Calculated properties

formula  space group  system  method  remark  result  measured
Al3Ni  Pm-3m  -  DFT (PBE)  -  density of states within about 0.2 eV of the Fermi level 0.470 states/eV per atom; mean Fermi velocity 7.236 10⁵ m/s; shear modulus (Hill average) 35.77 GPa; Young's modulus (Hill average) 96.95 GPa; elastic constant C11 187.9 GPa; elastic constant C12 73.43 GPa  Al3Ni (Pnma): Young's modulus = 143 GPa
Al3P2As  Pmm2  -  GFN1-xTB (tight binding)  -  volume 21.4 Å³/atom  -
Ge3Sn3N8  P-6  -  PET-OMat-S (machine-learned potential)  without LO-TO splitting  highest zone-center phonon frequency 812 cm-1  -
Ga2NP  P3m1  -  SCAN  -  formation energy -0.25 eV/atom  -
Li4HgGeO4  C2/m  at 12 GPa  DFT (PBE)  doubtful  density of states within about 0.2 eV of the Fermi level 0.144 states/eV per atom  -
AlVC2  P3m1  uniaxial [0001] strain of -2%  DFT (PBEsol)  -  volume 10.3 Å³/atom  -
MoVC2  Pmma  -  DFT (PBE)  -  calculated band gap 0.00 eV  -
Ge2SbGaTe5  P3m1  ε_biax = -0.5% in the (0001) plane  rev-vdW-DF2  -  volume 28.2 Å³/atom  -